Computed values

hafnium tantalum vanadium silicide (HfTaVSi₆) (No. 3), point defect Ga_Si (next to 1 Hf, 5 Si, 1 Ta and 3 V), 1 of 24 replaced / r2SCAN meta-GGA / substitution energy: 0.39 eV
TiSi₂ (titanium disilicide) (No. 153), point defect Ge_Ti, 1 of 9 replaced / rMS-RPBEl (remark: doubtful: it includes the strain energy of another functional's geometry) / substitution energy: 3.82 eV
ordered In₀.₂₅Ga₀.₇₅Se (No. 25), point defect P_Se (site 2 of 4), 1 of 16 replaced / PET-OMat-S+D3(BJ) (machine-learned potential) / substitution energy: 1.37 eV
In₂Cu₂S₃Te (No. 5), point defect Pb_Cu, 1 of 8 replaced / HSE06 hybrid DFT (remark: doubtful: it includes the strain energy of another functional's geometry) / substitution energy: 1.71 eV